hexagonal yttrium heptatantalate (YTa7O19) (space group No. 188); r2SCAN; m_h* (ab plane) 7.7 mₑ; c-axis hole effective mass 11 mₑ
Tl2MnGaSe4 (space group I-4); r2SCAN+rVV10; m_h* (ab plane) 1.6 mₑ; c-axis hole effective mass 4.1 mₑ
triclinic C14H10FNOS (space group No. 2); r2SCAN+rVV10; hole effective mass along b 6.3 mₑ
K4Au2IBr (space group P2/m); r2SCAN+rVV10; hole effective mass along b 1.9 mₑ; hole mass 14° off [10−1] 4.3 mₑ; hole mass 14° off [101] 9.2 mₑ
trigonal PbKCsCl6 (space group No. 149); r2SCAN+rVV10; m_h* (ab plane) 46 mₑ; c-axis hole effective mass 17 mₑ
monoclinic MgSiAsP (space group No. 9); r2SCAN; m_h at 17° to the (001) plane normal 0.31 mₑ; hole effective mass along b 0.62 mₑ; valence-band hole effective mass at an angle of 17° to a 0.65 mₑ
orthorhombic Nb2Fe2BaO9 (space group No. 42); r2SCAN+U; hole effective mass along a 1.9 mₑ; c-axis hole effective mass 2.0 mₑ
monoclinic C4H9ClO2S (space group No. 14); r2SCAN+rVV10; valence-band hole effective mass at an angle of 3° to a 12 mₑ
aurivilliusite (Hg2OI); r2SCAN+rVV10; valence-band hole effective mass at an angle of 7° to a 0.70 mₑ; hole effective mass along b 0.89 mₑ; m_h at 7° to the (001) plane normal 2.1 mₑ
monoclinic NiCu2O4 (space group No. 12); r2SCAN+U; hole effective mass along b 2.3 mₑ; m_h at 30° to the (001) plane normal 2.5 mₑ; hole mass 10° off [10−1] 8.3 mₑ
V3O4F2 (space group C2/m); r2SCAN+U; hole effective mass along b 1.0 mₑ; m_h* (5° from c) 4.7 mₑ; m_h at 5° to the (100) plane normal 17 mₑ
monoclinic ErDy2Tl3Te6 (space group No. 12); r2SCAN+rVV10; effective mass of holes along c* 0.15 mₑ; hole effective mass along a 0.27 mₑ; hole effective mass along b 0.27 mₑ
BaNd2In2O7 (space group P42/mnm); r2SCAN; m_h* (ab plane) 0.66 mₑ
trigonal SnInSe3 (space group No. 162); r2SCAN+rVV10; m_h* (ab plane) 2.5 mₑ; c-axis hole effective mass 0.48 mₑ
triclinic C24H24CuN6O8S2 (space group No. 2); r2SCAN+rVV10; hole mass 10° off [1−1−1] 0.63 mₑ; hole mass 21° off [1−10] 3.5 mₑ; hole mass 23° off [110] 4.5 mₑ
rhombohedral MnY3K3S8 (space group No. 166); r2SCAN+rVV10; m_h* (ab plane) 0.70 mₑ; c-axis hole effective mass 8.2 mₑ
orthorhombic SrBa2F6 (space group No. 71); r2SCAN; hole effective mass along b 5.5 mₑ; hole effective mass along a 6.8 mₑ; c-axis hole effective mass 35 mₑ
monoclinic HfAgCsSe3 (space group No. 11); r2SCAN+rVV10; hole effective mass along b 0.32 mₑ; hole effective mass along [101] 1.0 mₑ; hole mass 8° off [10−1] 23 mₑ
monoclinic W2PrRbO8 (space group No. 15); r2SCAN; m_h* (2° from c) 3.0 mₑ; m_h at 2° to the (100) plane normal 7.9 mₑ; hole effective mass along b 28 mₑ
orthorhombic RhAlCa2O5 (space group No. 36); r2SCAN; hole effective mass along b 2.8 mₑ; hole effective mass along a 3.8 mₑ; c-axis hole effective mass 4.4 mₑ
orthorhombic potassium trisulfide (K2S3) (space group No. 36); r2SCAN+rVV10; c-axis hole effective mass 2.5 mₑ; hole effective mass along a 3.2 mₑ; hole effective mass along b 8.4 mₑ
trigonal ZnYKBr6 (space group No. 163); r2SCAN+rVV10; m_h* (ab plane) 4.0 mₑ; c-axis hole effective mass 13 mₑ
KBr7 (space group Cmcm); r2SCAN+rVV10; hole effective mass along a 0.69 mₑ; hole effective mass along b 0.72 mₑ
triclinic Hf2ON2 (space group No. 1); r2SCAN; hole mass 6° off [110] 1.9 mₑ; hole mass 17° off [101] 3.1 mₑ; hole mass 16° off [011] 3.7 mₑ